Simulation summary

DFT-r2SCAN run on Zr (#194), diffusion of interstitial Co (remark: this method missed its lab check; a lower path may be missing) finished: height of the highest saddle point above the substitutional configuration of the diffusing atom = 0.36 eV
transition-state theory on r²SCAN+rVV10 run on amorphous SiO2 with 4.1×10¹⁴ OH/cm², MoOCl4 adsorbed on a full inhibitor layer of bis(dimethylamino)dimethylsilane (bound by SiMe2(NMe2)2 + H* → SiC4H12N* + C2H7N; 2.1 per nm²), less one molecule per cell,, 1.45 nm² slab cell, gas phase at 10 Pa (remark: not checked against measurements; one patch of a glass that a learned potential made; the adsorbed precursor is ionized, so this holds only at about one per cell; the reference layer relaxed to a lower form; the slab has a lower form; with estimated vibrations) finished: log10(equilibrium coverage) of the molecularly adsorbed species at 400 °C, as a fraction of sites and with reactions neglected = -7.7
transition-state theory on RPBE-D3(0) on r²SCAN+rVV10 geometries run on one F atom on free-standing monolayer 1H-MoS2 with O in place of one S of the upper face (remark: not checked against measurements; the atom probably desorbs more easily than it passes; rough, by a factor of ten or more; no tunnelling) finished: log10 of the rate of crossing the barrier through the sheet in s⁻¹ (from where it lands from above, 25 °C) = -46.4, log10 of the rate of crossing the barrier through the sheet in s⁻¹ (from where it lands from above, 400 °C) = -13.9
DFT-PBEsol run on anatase TiO2 (#141), diffusion of interstitial H, path: the lowest for long-range travel within one plane, charge +1 (remark: not checked against measurements) finished: diffusion barrier = 0.49 eV
LAK run on BaPdAs (#187), r2SCAN-optimized geometry (remark: without dispersion, so weakly bound layers or chains may lie too far apart) finished: average Fermi velocity = 7.22 ×10⁵ m/s
r²SCAN on r²SCAN+rVV10 geometries run on Nb substituting for Ti at the 180° domain wall on (100) in tetragonal PbTiO3, a and b constrained to SrTiO3 substrate values, total defect charge q = +1, defect at x, y, z = (0.5, 0.5, 0.5) in the non-polar parent phase cell, one per 145 Å² of wall area (remark: not checked against measurements; uncorrected for its images' field, which can attract the wall) finished: Eb to the domain wall (positive if attractive) = 0.034 eV, absolute domain-to-domain energy difference of the defect = 0.000 eV
DFT-HSE06 run on P42/nmc-phase ZrO2 whose cation sites are 6.25% Sc and whose anion sites are 3.12% F, zero external stress, random alloy modelled by one Zr30Sc2O62F2 SQS (remark: not checked against measurements) finished: mean electronic dielectric constant = 4.64
TASK run on a Se vacancy with added H near the interface of amorphous HfO2 on monolayer WSe2, 1.6 Å into the monolayer WSe2 from interface 1 (remark: one site in one model; one charge is only metastable; the same calculation in HSE06 missed its lab check) finished: defect level (-1/-2) above the valence band edge of monolayer WSe2 = 1.82 eV, defect level (-2/-3) above the valence band edge of monolayer WSe2 = 2.12 eV
scalar-relativistic r²SCAN run on homonuclear pair of neutral neon atoms in isolation, energetically lowest electronic state obtained finished: ΔE from the lowest to the next-lowest electronic configuration found at R = 0.1 Å = 0.88 eV, ΔE from the lowest to the next-lowest electronic configuration found at R = 0.125 Å = 0.69 eV, ΔE from the lowest to the next-lowest electronic configuration found at R = 0.25 Å = 0.36 eV, ΔE from the lowest to the next-lowest electronic configuration found at R = 0.3 Å = 0.32 eV, ΔE from the lowest to the next-lowest electronic configuration found at R = 0.35 Å = 0.09 eV, ΔE from the lowest to the next-lowest electronic configuration found at R = 0.4 Å = 0.04 eV
r²SCAN+rVV10 run on Ce-alloyed polar Pca2₁ HfO2 with Ce on 6.25% of cation sites, film orientation (111), biaxial strain -2%, one Hf30Ce2O64 SQS, switching path: uniform, via tetragonal (remark: not checked against measurements; the tetragonal structure is distorted) finished: transition-state energy for polarization switching, relative to the initial polar state = 62.9 meV per formula unit, energy difference between the reversed and initial states at fixed dopant positions = 8.9 meV per formula unit, spontaneous polarization Ps (half the switched charge along c) = 55.6 μC cm⁻², spontaneous polarisation normal to the film surface, Ps,⊥ = 33.2 μC cm⁻²
HSE06 + Boltzmann transport with a constant mean free path run on ScCd3 (#194), r2SCAN-optimized geometry (remark: not checked against measurements) finished: three-axis average of the transverse orbital MR at a field-mean free path product of 100 T nm = 1.6 %, three-axis average of the transverse orbital MR at a field-mean free path product of 1000 T nm = 56 %, orbital Δρ∥/ρ0 averaged over three axes at Bℓ = 100 T·nm = 0.56 %, orbital Δρ∥/ρ0 averaged over three axes at Bℓ = 1000 T·nm = 14 %
RPBE on rescaled r²SCAN geometries run on Ta (Im-3m), free-standing 0.49 nm diameter [111] nanowire, 3 atoms per repeat (remark: not checked against measurements) finished: energy per atom relative to the bulk crystal at 0 K = 2.399 eV/atom, surface excess energy based on nominal area at 0 K = 2.56 J/m2
DFT (LDA) run on a stack of α-In2Se3 (fourfold side down), α-In2Se3 (fourfold side down) and α-In2Se3 (fourfold side up) (bottom to top) in AbBcA CaAbC BaCcB stacking, sites lettered from the bottom, anions in capitals (remark: not checked against measurements; rough, as the gap is nearly or fully closed) finished: absolute VBM position (referenced to the vacuum above) = -5.099 eV, CBM vs. vacuum (top surface) = -5.217 eV
PBEsol on r²SCAN geometries run on ZrN (#225), diffusion of interstitial Si (remark: not checked against measurements) finished: E_int − E_min, with E_int for the true interstitial and E_min for the lowest-energy form, on a host site = 1.31 eV
RPBE//rev-vdW-DF2 run on decomposition of adsorbed HCO to adsorbed CO and adsorbed H on the nitrogen-terminated (10-11) face of ε-TaN (remark: not checked against measurements) finished: surface reaction energy ΔE, each adsorbate in its own cell = 0.52 eV
HSE06 on r²SCAN geometries run on amorphous In-Ga-Zn oxide (In:Ga:Zn = 3:1:1), In atom (bonded to 5 O; 3.76 Å from the defect) at interstitial H (charge -1; as H on metal; nearest metals In at 1.8 Å, Ga at 1.8 Å, In at 3.1 Å, Ga at 3.1 Å and In at 3.4 Å) (remark: such values missed their lab check, which had only other elements; a learned potential made the glass; usually not the lowest form at this charge) finished: indium-115 quadrupolar coupling C_Q = 190 MHz
DFT-r2SCAN run on model 2 of the a-SiO2/a-InGaZnO4 interface with a nearby O vacancy and added N, depth in a-InGaZnO4 = 3.2 Å, relative to interface 1 (remark: one site in one model; a metastable level in HSE06; the same calculation in HSE06 missed its lab check) finished: +1/0 CTL referenced to the VBM of amorphous InGaZnO4 = 0.42 eV, 0/-1 CTL referenced to the VBM of amorphous InGaZnO4 = 0.26 eV
r²SCAN+rVV10 on r²SCAN geometries run on excess Zn atom in non-crystalline Si3N4, 0 charge state, average over supercells (remark: not checked against measurements; a learned potential made the glass; the guest binds to a flaw of the glass in some cells; a lower path may be missing) finished: activation barrier for moving 10 Å from the ground-state site = 3.58 eV
transition-state theory on optB88-vdW//r²SCAN+rVV10 (no better than guessing on published processes) run on bare Cu(111) surface relative to amorphous HfO2 with 6.7 OH nm⁻², initial uptake of methoxo(methyl)bis(methylcyclopentadienyl)hafnium after the inhibitor bis(dimethylamino)dimethylsilane (100 Pa; a layer with a one-molecule gap in each cell wherever it stays), precursor pressure of 10 Pa (remark: r2SCAN+rVV10 missed its lab check on sticking probabilities; first steps on ideal surfaces, not a film's selectivity; one patch of a glass that a learned potential made; the limits are for a further step that takes 1 s or no time; this approach missed its lab check on selectivity; uptake on Cu(111) may be too high; uptake on HfO2 is rough) finished: lower bound on log10 of the ratio of uptake rates, Cu(111) to HfO2, at 150 °C = -10.3, lower bound on log10 of the ratio of uptake rates, Cu(111) to HfO2, at 250 °C = -9.7, lower bound on log10 of the ratio of uptake rates, Cu(111) to HfO2, at 350 °C = -4.5, maximum log10 ratio of uptake rates, Cu(111) over HfO2, at 150 °C (upper bound) = -2.1, maximum log10 ratio of uptake rates, Cu(111) over HfO2, at 250 °C (upper bound) = 1.0, maximum log10 ratio of uptake rates, Cu(111) over HfO2, at 350 °C (upper bound) = 1.1
r²SCAN with HSE06 band edges run on B-Nb2O5, substitutional As impurity at the O site (As_O), Wyckoff position 8f, coordinated by 2 Nb at 1.94 Å on average (remark: a lower state may be missing; an unsure finite-size correction; the host's gap is unsure; this method missed its lab check) finished: (5+/3+) transition level above the valence band = 2.98 eV, (5+/3+) transition level below the conduction band = 1.08 eV
DFT-HSE06 run on Cl on O's site in amorphous InGaZnO4 (cooled at 270 K/ps), at an O site originally bonded to Ga at 1.82 Å, In at 2.14 Å, In at 2.32 Å, Fermi level at the conduction band minimum, against ½Cl2 and ½O2 (remark: a learned potential made the glass; not checked against measurements; one site in one model; includes a lasting rearrangement of the glass) finished: ΔEf (charge +1) = 1.49 eV, ΔEf (charge -1) = 2.42 eV
r²SCAN with semicore states run on amorphous indium gallium zinc oxide with an atomic ratio of In:Ga:Zn = 1:1:2, Zn atom (bonded to 4 O at 1.97 to 2.08 Å), pristine, quenched model 4 (remark: such values missed their lab check; a learned potential made the glass) finished: zinc-67 quadrupolar coupling C_Q = -19.1 MHz
r²SCAN+rVV10 run on pseudomorphic Cu on monolayer h-BN finished: in-plane biaxial strain relative to the film's own bulk fcc (111) (positive = tensile) = -0.7 %
PBEsol on HSE06 geometries run on baddeleyite (ZrO2), C interstitial defect (C_i), charge -1, spin 1/2, about C1 symmetry, nucleus: O with 1 C at 1.40 Å and 3 Zr at 2.12 to 2.34 Å, 1.4 Å from the atom with the most spin (remark: this charge is never the stable one) finished: isotropic ¹⁷O HFCC = -6.70 MHz, ¹⁷O dipolar hyperfine coupling T (A∥ = a_iso + 2T) = -23.2 MHz, ¹⁷O nuclear quadrupole coupling e²Qq/h = -4.08 MHz, N↑ − N↓ in the atom's Voronoi cell = 0.138 electrons
DFT-HSE06 run on diamond cubic Si (#227), Al–Cr complex (Al_Si–Cr_i), charge +1, spin 2, about Cs symmetry, nucleus: Si with 4 Si at 2.33 to 2.36 Å, 4.86 Å from the atom with the most spin, mean of 2 alike finished: N↑ − N↓ in the atom's Voronoi cell = 0.008 electrons, s-orbital spin population in the atom's PAW sphere = 0.002 electrons, integrated d spin density inside the atomic PAW sphere = 0.001 electrons
r²SCAN on r²SCAN+rVV10 geometries run on carbon-doped oxide (SiCOH) with one CH3 per Si (amorphous Si22C22O33H66 model), reaction Si-CH3 + H2O → Si-OH + CH4 of one molecule with one Si-CH3 bond, mean value for 3 representative bonds (remark: barely checked against measurements; the glass is a bond-switching model; probably about 0.2 eV too low, to judge by coupled cluster on molecules) finished: saddle-point energy (isolated molecule + pristine glass taken as zero) = 1.96 eV, barrier height from the molecule's lowest-energy configuration adjacent to the bond = 2.12 eV
scalar-relativistic Hartree-Fock run on two-atom system of uncharged P and W in free space, collision: head-on, energy: CM frame, electronic state: lowest found (remark: not checked against measurements; lacks spin-orbit coupling, which matters here) finished: distance of closest approach at 1 eV = 1.865 Å, distance of closest approach at 3 eV = 1.773 Å, distance of closest approach at 10 eV = 1.571 Å, distance of closest approach at 30 eV = 1.338 Å, distance of closest approach at 100 eV = 1.056 Å, distance of closest approach at 300 eV = 0.811 Å
PBE0-D3(BJ) on r²SCAN+rVV10 geometries run on Al2SiO5 glass, one H2 molecule, closest guest–host pair H···O at 1.94 Å, in one cell's bottleneck, bounded by a ring of 4 Al, 4 Si and 8 O and centred 1.62 Å from the nearest atom of the glass without the guest (remark: not checked against measurements; a learned potential made the glass) finished: permeation activation energy EP (maximum along the most favorable pathway through the glass, measured from the free gas) = 1.20 eV, overall diffusion barrier along the optimal minimum-energy path (MEP) through the glass, referenced to the lowest-energy site = 1.35 eV
ωB97M(2)//PBE0-D3(BJ) run on gas-phase reaction Ga(NEtMe) → GaH + MeN=CHMe (remark: not checked against measurements; the saddle lies below the separated products) finished: HTS − H_reactants at 298 K, single step = 138.5 kJ mol⁻¹
LAK + Landauer transport run on Cl at the (3 -4 0)/(2 -11 10) Σ75 asymmetric GB (52.2°) of fcc Ir, lowest-energy structure located, 3.61 solutes per nm² (remark: the same calculation in r2SCAN missed its lab check on pure metals' clean boundaries; the solute changed the boundary's structure; a lower structure may exist) finished: solute-induced increase in specific grain boundary resistance = 0.184 fΩ m², resistance-area product = 0.800 fΩ m², average reflection probability R for electrons incident from the (3 -4 0) grain = 61.7 %, average reflection probability R for electrons incident from the (2 -11 10) grain = 61.1 %, G/A (Landauer) = 0.7678 ×10¹⁵ S/m²
DFT-r2SCAN run on vacancy-compensated Ca-doped zinc-blende Al0.75Sc0.25N (18.8% of cation sites substituted, 6.25% of N sites vacant), zero external stress, random alloy modelled by one Al27Sc12Ca9N45 SQS (remark: not checked against measurements) finished: a = 4.640 Å
r²SCAN-D4/SMD//B3LYP-D4 run on In–P oxidation by HO2⁻(aq) in InP modeled as the In(OH)2(H2O)-PH2 cluster, 3 additional explicit water molecules, 1 M etchant, stepwise oxidation (remark: this method missed its lab check; B3LYP-D4 and ωB97M-V disagree, so the saddle may be misplaced; the metal has fewer neighbors than in many solids, so may react far more easily than its film; the metal may hold too few waters; ωB97M-V's barriers on metals are below measured ones) finished: largest free energy barrier at 25 °C measured from the reactants or any preceding minimum = 64.4 kJ mol⁻¹, per-bond log10 TST rate (rate in s⁻¹) for 1 M etchant at T = 25 °C = 1.5